Formula, Space group, Method, "Electrical resistivity of a square nanowire 8 nm wide at room temperature (r2SCAN, with any SOC correction) [micro-ohm cm]", "Drude relaxation time at room temperature (r2SCAN, with any spin-orbit correction) [fs]", "Phonon-limited resistivity at 77 K from the Ziman formula (r2SCAN, including any spin-orbit correction) [micro-ohm cm]", "Unscreened plasma frequency (r2SCAN, spin-orbit corrected where applicable) [eV]", "Phonon-limited TCR at room temperature (r2SCAN, including any SOC correction) [% per K]", Electrical resistivity anisotropy ratio (max/min)
Ca₃Li₄, I4/mmm, r2SCAN, 21.0, 24.0, 1.13, 5.00, 0.373, 1.03